## surface reaction CHCHCHC(CH)CHC(ads) + O(ads) → CCHCHC(CH)CHC(ads) + OH(ads) on Ru(0001)
rev-vdW-DF2 results
d_TS(C-H), breaking bond: 1.56 Å
length of the forming H-O bond in the transition state: 1.33 Å
TS imaginary mode frequency with a frozen slab (absolute value): 1561 cm⁻¹
net Bader charge of the adsorbate at the transition state: -2.10 e
ZPVE correction to the forward barrier height: -0.12 eV